dipolar dissociation (DD) channel e⁻ + SiOBr → Br⁻ + [SiO]⁺ + e⁻ (gas phase) / PBE0-D3(BJ)//ωB97X-D3(BJ) (remark: not checked against measurements) / thermochemical threshold at 0 K 9.60 eV
buckled-dimer p(2×2) phase of the pristine Si(100) surface, etch step SF4(g) → F (on 1 Si) + SF3 (on 1 Si) (SF4 breaking its S-F bond), simulation box with 1.18 nm² in-plane area / r2SCAN+rVV10 / Δμ_z per cell (surface with adsorbed products − initial surface, z pointing out of the surface) -0.24 e Å
Pd (palladium) (Fm-3m), shear displacement of 1/2[1-10] across the (110) slip plane / RPBE on r2SCAN geometries (remark: not checked against measurements) / unstable SFE with out-of-plane relaxation only 553 mJ/m²
monoclinic zirconia, Zr-site vacancy, total magnetization (μB): 0 for q = -2, 1 for q = -3, metastable minimum for q = -3 / DD-r2SCAN (remark: one charge is never the lowest (negative U)) / ΔQ in the one-dimensional configuration coordinate diagram (-2/-3) 6.92 amu^½ Å / largest atomic displacement between the -2 and -3 charge states 1.20 Å
free-standing (110) film of 3 cation layers cut from zinc blende (F-43m) AlN, 4.4 x 4.4 x 4.4 Å reference cell for hkl, uncovered surfaces / r2SCAN on r2SCAN+rVV10 geometries (remark: not checked against measurements) / surface energy γ (mean of both faces) 2.64 J/m^2 / energy relative to bulk wurtzite (P63mc) 1526.2 meV per cation / energy of the crystal that it was cut from relative to the bulk wurtzite (P63mc) phase 48.1 meV per cation / absolute value of the vacuum-level discontinuity across the film 0.00 eV
Ni-site S in the Σ5 (210)/[001] symmetric tilt GB of NiAl with the CsCl structure, number of solute atoms per unit GB area = 1.36 nm⁻² / LAK + Landauer transport (remark: the same calculation in r2SCAN missed its lab check on pure metals' clean boundaries; may not be converged) / impurity-induced excess boundary resistance (resistance × area) 0.258 fΩ m² / RA product 1.11 fΩ m² / average reflection probability R 52.9 % / specific Landauer conductance (per unit area) 0.4775 ×10¹⁵ S/m²
an O vacancy near the interface of HfO2/SiO2 on Si(001), 2.6 Å into the amorphous SiO2 from interface 3, the second interface of SiO2 with HfO2, at a site bonded to 1 Hf + 1 Si / TASK (remark: one site in one model; the same calculation in HSE06 missed its lab check) / E_t − E_v (+2/0), Si 0.09 eV
BH3 on Ir(111) / RPBE//rev-vdW-DF2 (remark: the same calculation in rev-vdW-DF2 missed its lab check) / adsorption energy E_ads (negative = bound) -2.15 eV
a-Si3N4 slab terminated by NH2 (4.3 nm⁻²) and NH (4.3 nm⁻²), reaction [C5H7O2]* + HfCpCl3 → Cl* + [C5H7O2]Hf(C5H5)Cl2 (HfCpCl3 = trichloro(cyclopentadienyl)hafnium) at a full inhibitor layer of acetylacetone (enol) (bound by Hacac + NH2* → C5H7O2* + NH3; 3.4 per nm²), 1.16 nm² of surface per supercell / optB88-vdW//r2SCAN+rVV10 (remark: not checked against measurements; from a constrained structure, not a true saddle; its edge-sharing tetrahedra may be unusually reactive; one patch of a glass that a learned potential made; the slab has a lower form) / saddle-point energy relative to the isolated reactants 3.16 eV / E_a from the adsorbed state 4.39 eV
Mo(PF2)2(PF3)2* → Mo(PF2)2(PF3)* + PF3* on Mo(110) / harmonic transition-state theory on RPBE//rev-vdW-DF2 (remark: a ligand is bound by another atom than usual; only an estimate, as no saddle converged) / log10 of the site-normalized backward rate constant in s⁻¹ at unit coverages, 300 °C 3.8
ZnO (P63mc) with Se on 2.78% of the O sites (1.2×10²¹ cm⁻³), periodic array of neutral dopants, at the undoped r2SCAN lattice, no spin-orbit coupling / TASK on r2SCAN geometries (remark: not checked against measurements) / doped-to-undoped conduction band velocity ratio at the filling level for one electron per dopant, corrected for supercell band folding 1.01 / unfolded conduction-band spectral weight at the Fermi level expected for one electron per dopant 95 % / contribution of selenium orbitals to the conduction band at the hypothetical Fermi surface for one electron per dopant 1.7 % / replaced-atom character of the undoped conduction band at the energy corresponding to a filling of one electron per dopant 1.5 %
CuAl2 (copper dialuminide) (I4/mcm), self-supporting film (orientation (110), thickness 0.99 nm), ordered oxygen adsorption at 4.9 atoms/nm² on the upper face of a slab of 9 atomic planes, each side ending in Al initially 1.35 Å from the Al plane beneath, conduction along [001] at 300 K, decomposed by atomic-sphere weights / DFT-r2SCAN / fraction of the ballistic conductance carried by the adsorbed O atoms 3.5 % / fraction of the ballistic conductance carried by layer 1 from the top (Al) 6.2 % / fraction of the ballistic conductance carried by layer 2 from the top (Al) 3.3 % / fraction of the ballistic conductance carried by layer 3 from the top (Cu) 24.1 % / fraction of the ballistic conductance carried by layer 4 from the top (Al) 5.3 % / fraction of the ballistic conductance carried by layer 5 from the top (Al) 9.5 %
gas-phase reaction Ru(Me-amd)3 → Ru(Me-amd)2 + Me-amd, Me-amd: N,N'-dimethylacetamidinato / a collision-limit estimate on ωB97M-V//PBE0-D3(BJ) (remark: not checked against measurements) / log10(k∞,max/s⁻¹) at 200 °C -8.4 / log10(k∞,max/s⁻¹) at 300 °C -3.2 / log10(k∞,max/s⁻¹) at 400 °C 0.4
gaseous CHF=CF, name: 1,2-difluorovinyl radical / binary-encounter-Bethe (BEB) theory on Hartree-Fock orbitals with an ωB97M-V threshold (remark: not checked against measurements) / total electron impact ionisation cross-section at 12 eV 0.0965 Å² / total electron impact ionisation cross-section at 15 eV 0.390 Å² / total electron impact ionisation cross-section at 20 eV 0.972 Å² / total electron impact ionisation cross-section at 30 eV 2.54 Å² / total electron impact ionisation cross-section at 50 eV 4.34 Å² / total electron impact ionisation cross-section at 70 eV 5.06 Å²
the gas-phase dissociative ionization e⁻ + InMe(nPr) → InMe⁺ + nPr + 2 e⁻ / B2GP-PLYP-D3(BJ)//ωB97X-D3(BJ) (remark: not checked against measurements) / thermochemical threshold at 0 K 8.18 eV
SiO2 (P3121), α-quartz structure, in tension along [10-11], other stresses relaxed / DFT-PBEsol (remark: the same calculation in r2SCAN missed its lab check; the indices depend on the axes' setting, which may be turned 180° about c from the usual one) / ideal tensile strength (first maximum of the true stress) 46.9 GPa
combined attack of HF and H3O⁺ in water that cleaves the Hf–N bond of the oxidized hafnium nitride surface model Hf(OH)3-NHHf(OH)3, with 3 extra waters treated explicitly, 1 mol L⁻¹ preassembled etchant, metal first coordinates the incoming group / ωB97M-V/SMD//B3LYP-D4 (remark: this method missed its lab check; the change with temperature is unreliable; rough, as its top isn't a saddle; the metal has fewer neighbors than in many solids, so may react far more easily than its film; the metal may hold too few waters; ωB97M-V's barriers on metals are below measured ones; forms with a further bridge, which can be much lower, were left out) / Gibbs free energy barrier at 80 °C (largest rise from the reactants or any preceding minimum) 68.9 kJ/mol / per-bond log10 TST rate (rate in s⁻¹) for 1 M preassociated etchant at T = 80 °C 2.7
thermal atomic layer deposition of ruthenium on Ru(10-15) with Ru(C6H6)(CHD) as precursor and HCOOH as co-reactant, doses: 10 Pa for 2 s then 100 Pa for 10 s, with 5 s purges, chd: 1,3-cyclohexadiene / a mean-field microkinetic model on rev-vdW-DF2 (worse than guessing on published processes) (remark: this model missed its lab check; every site acts as a step edge in the model; the precursor already loosens a ligand as it lands; the model has no sink for the precursor's carbon, so any that stays limits growth; unlimited, CVD-like growth from an endless supply of gas, with solid C favoured) / net growth per cycle of ruthenium at a deposition temperature of 400 °C 67 atoms/nm²
amorphous HfO2 with 6.7 OH/nm², H2O adsorbed on a full inhibitor layer of pyrrole (bound by pyrrole + OH* → C4H4N* + H2O; 3.3 per nm²), 1.19 nm² of surface per supercell / transition-state theory on rev-vdW-DF2//r2SCAN+rVV10 (remark: r2SCAN+rVV10 missed its lab check on layers' densities and losses; one patch of a glass that a learned potential made) / activation energy of non-dissociative desorption at 250 °C (Arrhenius) 0.82 eV / log10 of the first-order rate constant for molecular desorption in s⁻¹ at 150 °C 6.6 / log10 of the first-order rate constant for molecular desorption in s⁻¹ at 250 °C 8.5 / log10 of the first-order rate constant for molecular desorption in s⁻¹ at 350 °C 9.8 / log10 of the first-order rate constant for molecular desorption in s⁻¹ at 450 °C 10.6
CHOH* decomposition to HCO* + H* over Mo/N-terminated β-Mo2N(001) / RPBE//rev-vdW-DF2 (remark: the program warned about an electronic state) / activation energy (E_a) relative to the adsorbed reactant state 0.73 eV
nanosheet of InSe with 3 quadruple layers arranged as AbbA BccB CaaC, stacking order: bottom → top, anions: uppercase, doping: symmetric dual gate, carrier temperature: 300 K, geometry: fixed, step: top vacuum − bottom vacuum, each extrapolated to midway between the outermost atoms / r2SCAN+rVV10 (remark: this method missed its lab check) / step in electrostatic potential with 3×10¹³ excess electrons per cm² -14.4 mV
the gas-phase reaction Zn(dmap)2 + H2O → Zn(OH)(dmap) + Hdmap, dmap: 1-dimethylamino-2-propoxo / CCSD(T)//PBE0-D3(BJ) (remark: not checked against measurements) / reaction enthalpy at 298 K 62.0 kJ/mol
indium gallium oxide (amorphous, 3 In per 1 Ga), O atom (bonded to 4 In; 2.34 Å from the defect) at an O vacancy (charge +2; the missing O was bonded to 4 In; nearest metals In at 2.4 Å, In at 2.5 Å, In at 2.6 Å, In at 3.1 Å and In at 3.2 Å) / LAK on r2SCAN geometries (remark: such values missed their lab check; a learned potential made the glass; includes a lasting rearrangement of the glass) / ¹⁷O C_Q -1.76 MHz
dipolar dissociation (DD) channel e⁻ + IrO2H → O⁻ + [Ir(O)H]⁺ + e⁻ (gas phase) / B2GP-PLYP-D3(BJ)//ωB97X-D3(BJ) (remark: not checked against measurements) / thermochemical threshold at 0 K 14.35 eV
amorphous multicomponent oxide with In, Ga and Zn cations in a mole ratio of 1:1:4, O atom (bonded to 1 In and 3 Zn; 3.99 Å from the defect) at interstitial H (charge -1; as H on metal; nearest metals Zn at 1.7 Å, In at 1.9 Å, Zn at 2.5 Å, In at 2.9 Å and Zn at 3.2 Å) / DFT-r2SCAN (remark: such values missed their lab check; a learned potential made the glass; usually not the lowest form at this charge) / ¹⁷O C_Q -0.98 MHz / quadrupole asymmetry parameter η 0.86
gaseous NbCl5(AsH3), name: (arsine)pentachloroniobium / r2SCAN-D4//ωB97X-D3(BJ) (remark: not checked against measurements) / IP_vert 9.87 eV / EA_vert 2.38 eV / adiabatic electron affinity (EA_a) 2.82 eV / vertical electron detachment energy of the anion 2.97 eV
InGaZnO4 (amorphous, low density, 5.53 g/cm³), O atom (bonded to 2 In and 2 Zn at 2.03 to 2.19 Å), melt-quench model no. 7, without defects / r2SCAN with semicore states (remark: such values missed their lab check; a learned potential made the glass) / ¹⁷O C_Q -3.66 MHz
CH2CCHCCH on the Ni/Si-terminated NiSi(010) surface (b < a < c setting) / rev-vdW-DF2 / ΔZPVE on adsorption 0.1 eV / net charge of the adsorbed species by Bader analysis -2.65 e / work function change upon adsorption at one adsorbate per 1.16 nm² -0.49 eV / highest harmonic wavenumber of the adsorbate 2982 1/cm
an isolated pair of neutral Rb and Rh atoms, lowest electronic state found, spin-unrestricted / scalar-relativistic LDA (remark: unlike r2SCAN's) / net unpaired electron count at an internuclear distance of 0.4 Å 2
interstitial O2 in amorphous Ga-Zn-O (Ga:Zn = 5:1), relative to O2 gas with E_F at the conduction band minimum, for a void-adjacent site whose q = 0 configuration is triplet O2 with neither O metal-bound / DFT-r2SCAN (remark: a learned potential made the glass; not checked against measurements, and a related check on crystals missed; without dispersion; one site in one model) / formation energy in charge state 0 0.55 eV / formation energy in charge state -1 -0.43 eV / formation energy in charge state -2 -1.05 eV
9R lithium / DFT-PBEsol (remark: not checked against measurements) / EPC constant λ 0.384 / transport e-ph coupling strength in the a direction, λ_tr,a 0.396 / transport electron-phonon coupling constant λ_tr along c 0.400 / logarithmic average phonon frequency ω_log 20.0 meV [observed: Li (phase not stated): electron–phonon coupling constant = 0.4 (recommended thermodynamic lambda)]
e + BHBr2 → Br + BHBr+ + 2e (dissociative ionization, gas phase) / B2GP-PLYP-D3(BJ)//ωB97X-D3(BJ) (remark: not checked against measurements) / thermochemical threshold at 0 K 11.76 eV